Computed values

compound; symmetry; system; method; remark; result
HfSi2; Fddd, no. 70; -; DFT-PBEsol; -; bulk modulus 148 GPa
Al3Mn; Pm-3m, no. 221; -; DFT (r2SCAN); doubtful; volume 14.9 Å³ per atom
Be3CdO4; I-42m, no. 121; -; hybrid DFT (HSE06); -; calculated band gap 4.73 eV
ordered WS0.5Se1.5; -; 2D sheet; DFT-PBEsol; doubtful; electron affinity 3.74 eV